Crystal, Symmetry, Case, Method, Remark, Result
Y₆ZnSe₅, C2/m, -, r²SCAN, -, average DOS within approximately ±0.4 eV of the Fermi level 0.340 states/eV per atom
Nb2MoSe6, C2/m, -, rVV10, "doubtful: the k-mesh, or the interpolation on it, may be too coarse", average DOS within approximately ±0.2 eV of the Fermi level 0.344 states/eV per atom
Pb4Sn3S7, Imm2, "neutral S-on-Pb antisite (site 3 of 4), 28-atom cell, from the pure elements", PBEsol, -, E_f 2.6 eV
Sn₂TiO₄, P4₂/mbc, "Pd at the Sn position, 1 in 8", MS1, doubtful: it includes the strain energy of another functional's geometry, substitution energy E_sub 2.1 eV
TiSn₂S₂Se₄, P3̄m1, "Cl at the Se position (next to 3 Ti), 1 in 16", r²SCAN+D3(BJ), -, lattice constant a 3.688 Å; lattice parameter c 18.21 Å; average distance from the impurity site to the 3 nearest atoms 2.609 Å; atomic volume change ΔΩ/Ω0 -0.189 %
MnPt3, P63/mmc, "(0001) surface, 4.5 Å film", HSE06, doubtful: it includes the strain energy of another functional's geometry, γ_surf 1.5 J/m^2
Cu2Al2Se2TeS, P1, -, LDA, doubtful: it includes the strain energy of another functional's geometry, formation energy from the elements -0.6 eV/atom
MgCd₂SSe₂, Imm2, -, PET-MAD-S 1.6 (machine-learned potential), -, formation energy from the elements -1.0 eV/atom
VWRu, P4/nmm, "(100) surface, 7.6 Å film", optB88-vdW, -, workfunction 3.7 eV
MgZn₂P₂, -, "slab cut parallel to the (112̄0) plane, about 8 Å thick (on the ordered crystal's own axes), with Be for the outermost Zn", HISS+SOC, -, ionisation energy 5.6 eV
Ti₂NbSi₂, P4/mbm, "Mn at the Ti position, 1 in 12", r²SCAN+rVV10, doubtful: it includes the strain energy of another functional's geometry, substitution energy E_sub 1.6 eV
ZrTi₂Nb₆(010), C2/m, 4.6 Å film, HSE06, doubtful: it includes the strain energy of another functional's geometry, γ_surf 2.0 J/m^2
manganese selenate (MnSeO₄), Pnma, "N at the O position (2-fold site), 6.25% N", HSE06, not the ground state, computed largest energy gap near the Fermi level 2.061 eV; computed ε(lowest unoccupied) − ε(highest occupied) 2.061 eV; M_tot per cell 19 μ_B; max. atomic spin moment ms 4.412 μ_B
Ca₂PdCuAl₄(010), Amm2, 10.4 Å film, PBEsol, -, workfunction 3.8 eV
C15 TaCr₂, -, "Ru at the Cr position, 1 in 16", r²SCAN, -, lattice constant a 6.911 Å; average distance from the impurity site to the 6 nearest atoms 2.500 Å; atomic volume change ΔΩ/Ω0 0.750 %
ytterbium oxybromide (YbOBr), P4/nmm, "Cl at the Br position, 1 in 8", MACE-MPA-0+D3(BJ) (machine-learned potential), doubtful: it relaxed to a cell whose proportions differ from the given one's by over 8%, substitution energy E_sub -0.2 eV
LaNi4Ge2, I4/mcm, "(101) surface, 13.1 Å film", r²SCAN, -, mean nearest-neighbor separation 2.430 Å; distance between the top and bottom atomic planes of the slab 12.18 Å; min. internuclear distance 2.324 Å
KAgC₂, P4/mmm, -, PBEsol, -, bulk modulus B 34 GPa
Sn₂Pt₂S₅Se₃, P3m1, "neutral S antisite on the Pt site (next to 6 S), 36-atom cell", r²SCANh, -, computed largest energy gap near the Fermi level 1.041 eV; computed ε(lowest unoccupied) − ε(highest occupied) 1.041 eV
strontium orthostannate (Sr₂SnO₄), Cmce, "Re at the Sn position, 1 in 4", optPBE-vdW, doubtful: it includes the strain energy of another functional's geometry, substitution energy E_sub 1.4 eV
In₂AlSb₃, Pmmn, "neutral Al interstitial, 24-atom cell, from the pure elements", PBEsol, -, E_f 0.9 eV
8H-silicon carbide, -, "Cd at the Si position (site 3 of 4), 3.12% Cd", LDA, "doubtful: the moment doesn't fit the electron count, so bands are partly filled on this k-mesh", M_tot per cell 0.625 μ_B; max. atomic spin moment ms 0.081 μ_B
RbYTl₂Cl₆, R3, "neutral Cu in an interstitial position, 30-atom cell", HSE06, -, computed largest energy gap near the Fermi level 3.372 eV; computed ε(lowest unoccupied) − ε(highest occupied) 0.000 eV
IrSn, P3̄m1, "W at the Sn position, 1 in 18", PBEsol, -, average DOS within approximately ±0.4 eV of the Fermi level 0.425 states/eV per atom
Sc2In3GaN6, C2/m, -, PET-OMAD-S (machine-learned potential), -, atomic volume 12 Å3/atom
Zr3NbPd2, -, "(110) film, about 10 Å thick ({110} on the underlying cubic axes), with Pt for the outermost Pd", WC, -, computed electronic band gap 0.0 eV
BaMnCoP2, I-4m2, "(100) surface, 5.7 Å film", r²SCAN, doubtful, γ_surf 1.1 J/m^2
CaRuNiSi₂, I4̄m2, -, PBEsol, -, formation energy from the elements -0.7 eV/atom
InGa₃Al₃N₇, R3m, "neutral Ga vacancy (site 1 of 3), 42-atom cell", r²SCAN+rVV10, -, M_tot per cell 3 μ_B; max. atomic spin moment ms 0.607 μ_B
Ba₂PdGe(112̄0), R3m, 4.5 Å film, vdW-DF3-opt1, -, average DOS within approximately ±0.2 eV of the Fermi level 1.247 states/eV per atom
KTaN₂, I4̄2d, -, PBEsol, -, C13 40.70 GPa; C33 77.52 GPa; C44 26.96 GPa; Poisson's ratio (Hill) 0.285; polycrystalline longitudinal elastic wave velocity vl 4.095 km/s; aggregate shear-wave velocity VS 2.247 km/s
FeCo₄Ni₂(112̄0), R3m, 4.9 Å film, r²SCAN, -, magnetization M 1.8 μ_B/atom